r2SCAN shifted to the HSE06 gap run on SrMnPtO6 [P312, trigonal] finished: refractive index at 589 nm = 1.10
r2SCAN + spin-orbit coupling run on MgRuTaO6 [P42nm] finished: orbital moments (spins along c, Ru) = -0.014 μB, orbital moments (spins along a, Ru) = -0.022 μB